Computed values

NbIrGe (niobium iridium germanide) (space group Pnma, orthorhombic), compare: structure; PBEsol against the same structure relaxed again; energy in PBEsol above the lower structure in its try's report 34 meV per atom